First-principles data

α-quartz SiO2 (P3221), interstitial F next to interstitial H, charge 0, C1 symmetry; DFT (r2SCAN); H-O bond distance at the defect in the 72-site cell with one k-point: 0.972 Å; H···O distance from the defect's H to the nearest acceptor it faces (72-site supercell, single k-point): 2.091 Å; F-Si bond distance at the defect in the 72-site cell with one k-point: 1.616 Å; total spin magnetic moment: 0 Bohr magnetons
monoclinic HfO2 (P21/c), vacancy of Hf next to interstitial H, charge -1, at a 3-fold site of O, C1 symmetry; HSE06 at r2SCAN's lattice (remark: the structure may be metastable in r2SCAN; the structure changed as it relaxed); d(H–O) at the defect: 0.968 Å; d(H···O) from the defect H to the closest acceptor it faces: 2.254 Å; length of the defect's O-O bond: 1.438 Å
beta-Ga2O3 (C2/m), S on O's site next to interstitial H, charge +1, at a 3-fold site of O, C1 symmetry; RPBE at r2SCAN's lattice (remark: the structure may be metastable in r2SCAN); d(H–O) at the defect: 0.985 Å; d(H···O) from the defect H to the closest acceptor it faces: 2.361 Å
anatase (titanium(IV) oxide), (Hᵢ + Va_Ti) complex, q = -3, point group C1; HSE06 at r2SCAN's lattice; d(H–O) at the defect: 0.980 Å; d(H···O) from the defect H to the closest acceptor it faces: 1.769 Å
corundum (aluminum(III) oxide), (Hᵢ + Ga_Al) complex, q = +1, point group C1; PBEsol at r2SCAN's lattice; d(H–O) at the defect: 1.020 Å; d(H···O) from the defect H to the closest acceptor it faces: 1.666 Å
cubic diindium trioxide, (Oᵢ + Hᵢ) complex, q = +1, point group C1; DFT (r2SCAN); minimum H-O bond distance at the defect in the 80-site cell with one k-point: 1.021 Å; H···O distance from the defect's H to the nearest acceptor it faces (80-site supercell, single k-point): 1.473 Å; length of the O-H bond (the defect's 2nd shortest) calculated with one k-point in a cell of 80 lattice sites: 1.473 Å; total spin magnetic moment: 0 Bohr magnetons
InGaZnO4 (P2/m), vacancy of Zn next to interstitial H, Ga and Zn ordered in rows, charge -1, Cs symmetry; RPBE at r2SCAN's lattice; d(H–O) at the defect: 0.986 Å; d(H···O) from the defect H to the closest acceptor it faces: 2.237 Å
monoclinic zirconium(IV) oxide (P2₁/c), (Hᵢ + Hf_Zr) complex, q = +1, point group C1; HSE06 at r2SCAN's lattice; d(H–O) at the defect: 0.975 Å; d(H···O) from the defect H to the closest acceptor it faces: 1.94 Å
rutile SnO2 (P42/mnm), interstitial H, charge +1, Cs symmetry; RPBE at r2SCAN's lattice; d(H–O) at the defect: 1.002 Å; d(H···O) from the defect H to the closest acceptor it faces: 1.867 Å
monoclinic hafnium zirconate (Pc), (Hᵢ + Ti_Hf) complex, polar orthorhombic phase, alternating Hf and Zr (001) layers, charge state +1, C1 symmetry; HSE06 at r2SCAN's lattice; d(H–O) at the defect: 0.968 Å; d(H···O) from the defect H to the closest acceptor it faces: 2.105 Å
HfSiO4 (I41/amd), Ti on Hf's site next to interstitial H, charge +1, C1 symmetry; PBEsol at r2SCAN's lattice; d(H–O) at the defect: 1.009 Å; d(H···O) from the defect H to the closest acceptor it faces: 1.924 Å